{"compound": "La6WO12", "space_group": "R-3, No. 148", "system": "(21-34) face, outermost layer 2 O, subsurface La6WO8, from the bulk band edges", "method": "HSE06 hybrid DFT", "valence band maximum below the vacuum level [eV]": 5.73}
{"compound": "cubic perovskite BaNbO3", "system": "(111) face, outermost layer BaO3, subsurface Nb", "method": "r2SCAN meta-GGA", "electron work function [eV]": 2.03}
{"compound": "DyFe2Ge2", "space_group": "I4/mmm, No. 139", "system": "(001) face, outermost layer half a plane of Dy, subsurface Ge", "method": "r2SCAN meta-GGA", "out-of-plane displacement of outer dysprosium atoms (positive away from the slab centre) [Å]": -0.37}
{"compound": "Nd2HgO4", "space_group": "C2/m, No. 12", "system": "(311) face, outermost layer NdO, subsurface O", "method": "r2SCAN meta-GGA", "surface energy σ [J/m²]": 0.87}
{"compound": "Ba2ScO3F", "space_group": "I4mm", "system": "Cr on Sc's site", "method": "r2SCAN with HSE06 band edges", "zero-phonon line (ZPL) for electron capture at q = +1 [eV]": 2.94, "relaxation energy for electron capture in charge state +1 [eV]": 1.31, "⟨ħω⟩ (e⁻ capture, initial q = +1) [meV]": 69, "HR factor S, lower limit (e⁻ capture, charge state +1)": 18.9, "classical energy barrier to non-radiative electron capture by the defect in charge state +1 [eV]": 0.51, "luminescence peak if a centre of charge +1 captures an electron radiatively [eV]": 1.63}
{"compound": "double perovskite Ba2YSbO6", "system": "substitutional W impurity at the Sb site (W_Sb)", "method": "r2SCAN with HSE06 band edges", "remark": "further charges may be stable", "300 K emission peak width (FWHM) for capture of a VBM hole by the 0 charge state [eV]": 0.71}
{"compound": "Ti5GaSb2", "space_group": "I4/mcm, No. 140", "system": "(110) face, outermost layer Ti2Sb2, subsurface 2 Ti and, on the other side, outermost layer 2 Ti, subsurface Sb", "method": "r2SCAN meta-GGA", "surface energy γ̄ (mean of top and bottom surfaces) [J/m²]": 1.71, "mean surface stress (fxx + fyy)/2 (tension positive) [N/m]": 2.1}
{"compound": "La2Pd4P3", "space_group": "I-4m2", "system": "(101) surface, ending in La over Pd, La and P", "method": "r2SCAN meta-GGA", "electron work function [eV]": 2.87}